Q: What does DFT-PBEsol give for Ba3CaIr2Ag2N2 (#69)?
A: The density of states within about 0.4 eV of the Fermi level is 0.375 states/eV per atom, the shear modulus (Hill average) is 34.71 GPa, the Young's modulus (Hill average) is 89.55 GPa, the highest zone-centre vibration of the computed cell is 880.0 cm⁻¹, the energy of mixing from Ba2IrAgN and Ca2IrAgN in the P4/mmm structure is 39.91 meV/atom and the Poisson's ratio (Hill average) is 0.290.